Computed values

1. orthorhombic AuAg₂ (100) (space group Immm), 7.1 Å thick film: r²SCAN (remark: doubtful) mean density of states in a window of roughly ±0.2 eV centred on EF 0.375 states/eV per atom
2. Mg₂LaAs₂, slab cut parallel to the (101̄1) plane, thickness t ≈ 10 Å (ordered-cell indices): r²SCAN mean density of states in a window of roughly ±0.2 eV centred on EF 0.429 states/eV per atom
3. Au5Cu4, (001) film, about 7 Å thick: GGA-PBEsol mean density of states in a window of roughly ±0.2 eV centred on EF 0.256 states/eV per atom
4. hexagonal Mg₃IrGa₃Ge₂ (space group P6̄2m): r²SCAN mean density of states in a window of roughly ±0.2 eV centred on EF 0.364 states/eV per atom